Crystal	Case	Theory	Remark	log10 of the single-defect diffusivity in cm² s⁻¹ at 300 °C	log10 of the surface diffusion coefficient for mass transport times layer thickness, δD_s in cm³/s, at 100 °C for the stoichiometric crystal	log10 of the surface diffusion coefficient for mass transport times layer thickness, δD_s in cm³/s, at 300 °C for the stoichiometric crystal	log10 of the surface diffusion coefficient for mass transport times layer thickness, δD_s in cm³/s, at 400 °C for the stoichiometric crystal
Si adatom on the Si-terminated (001) surface of I4/mmm Pt2Si	ideal cut, lowest-energy termination	RPBE + transition-state theory with r2SCAN vibrations	the same calculation in r2SCAN missed its lab check on pure metals' adatoms; this ideal face wouldn't be stable in equilibrium	-4.8	-37.5	-28.1	-25.5